DFT results

Formula; Symmetry; System; Theory; Remark; Result
cobalt nickel fluoride CoNiF4; Cmmm; (010)-oriented surface, d_slab = 10.0 Å; PBE; -; surface energy per unit area 0.5 J m-2
Mo2TaW3B2P2; Pm; -; PET-OMAD-S (machine-learned potential); -; "G_VRH 96.20 GPa; Hill-averaged Young's modulus 257.3 GPa; highest zone-center phonon frequency of the computed cell 599.8 1/cm; mixing energy relative to W3Mo3B2P2 and W3Ta3B2P2 in the Amm2 structure 5.676 meV/atom"
ordered Mg0.5Cd0.5S; P3m1; (11-20)-oriented surface, d_slab = 10.2 Å; PBE; -; E_vac − E_VBM 6.3 eV
cadmium tin selenide Cd2SnSe3; P-3m1; -; PBE; doubtful; density of states within about 0.4 eV of the Fermi energy 0.091 states/eV per atom
manganese iron telluride MnFeTe2; P-3m1; (10-10)-oriented surface, d_slab = 7.2 Å; PBE; -; vacuum work function 4.5 eV
hafnium titanium nitride HfTiN; Pmn21; (100)-oriented surface, d_slab = 6.2 Å; LDA; doubtful: it includes the strain energy of another functional's geometry; surface energy per unit area 3.0 J m-2
cesium lithium chloride Cs2LiCl3; Cmcm; (110)-oriented surface, d_slab = 12.6 Å; PBE+D3; doubtful: it includes the strain energy of another functional's geometry; surface energy per unit area 0.3 J m-2
ordered GaAs0.8Sb0.2; Cm; (010)-oriented surface, d_slab = 6.1 Å; HSE06@PBE; -; E_vac − E_VBM 5.2 eV
Mg3ZnO4; Pm-3m; -; vdW-DF-cx; -; volume 10 Å³/atom
ZrTi2; P6/mmm; (10-10) surface, 4.0 Å film; EAM (force field); -; surface energy per unit area 1.5 J m-2
Al3GaSb2As2; Pm; -; PBEsol; -; conduction-band effective mass 0.07 m₀
NaBi; -; (110) film, about 12 Å thick ({100} on the underlying cubic axes), with Li for the outermost Na; r2SCAN; doubtful; density of states within about 0.2 eV of the Fermi energy 0.597 states/eV per atom
Ta3CN2; Amm2; (010) surface, 13.7 Å film; PBE; -; density of states within about 0.2 eV of the Fermi energy 0.367 states/eV per atom
La2YLuO6; P3m1; (11-20) surface, 3.8 Å film; PBE; -; "mean NN distance 2.165 Å; extent of the slab's atomic coordinates along the surface normal 2.256 Å; minimum interatomic distance 2.081 Å"
MoSeTe; Cm; ultrathin sheet, layer number N = 1; r2SCAN+rVV10; doubtful; EA 3.6 eV
Ru-Pt compound RuPt4; I4/mmm; -; PET-MAD-S 1.6 (machine-learned potential); without LO-TO splitting; highest phonon wavenumber at q = 0 (without LO–TO splitting) 217 1/cm